Simulation summary

Q: What does PBEsol give for Al2AsGa2P3 (No. 156)?
A: The volume per atom is 20.9 A^3/atom.

Task: estimate the r2SCAN result for IrRu4Sc6 (No. 44).
Answer: volume per atom 17.7 A^3/atom

Q: What does r²SCAN+rVV10 give for CdMn3Sc2Zn3 (No. 8)?
A: The volume per atom is 14.8 A^3/atom.

Task: estimate the r2SCAN result for FeSbSe (P21/c).
Answer: volume per atom 18.0 A^3/atom

Task: estimate the LDA result for Al2In6O8Pt (No. 225).
Answer: volume per atom 14.0 A^3/atom

Task: estimate the HSE12 result for Li5AgCu (Imm2).
Answer: volume per atom 16.4 A^3/atom

Task: estimate the SG4 result for CoSiTi (No. 189).
Answer: volume per atom 12.6 A^3/atom

Task: estimate the PBEsol result for ZrFe4Ge2 (P42/mnm).
Answer: volume per atom 12.9 A^3/atom

Q: What does PET-OMAD-S (machine-learned potential) give for Ti2PdGe2 (P4/mbm)?
A: The volume per atom is 15.4 A^3/atom.

Task: estimate the rev-vdW-DF2 result for Pt2Se6Te2TiZr (No. 8).
Answer: volume per atom 23.7 A^3/atom

Task: estimate the SevenNet-0 (machine-learned potential) result for Cu2LuO2ScSe2 (No. 99).
Answer: volume per atom 15.3 A^3/atom

Q: What does r2SCAN give for Ag4ScY (No. 65)?
A: The volume per atom is 19.9 A^3/atom.